Simulation summary

## orthorhombic AgInS$_2$ (space group Pmn2$_1$)
r²SCAN results
density of states N(E) averaged over approximately E$_F$ ± 0.4 eV: 0.054 states/eV per atom
total-energy difference E − E(ordered I-42d): 82.96 meV per atom